formula	method	remark	result
tetragonal BaTiO$_3$(100) with a tetragonal BaMoO$_4$(001) overlayer	r2SCAN+rVV10	-	work of separation 1.16 J/m²; shortest distance across 2.17 Å; interface dipole -0.956 eV
Pnma TiSi(110) on P-43m Cu3TaS4(100)	r2SCAN+rVV10	this method failed a lab check: work of separation	work of separation 1.09 J/m²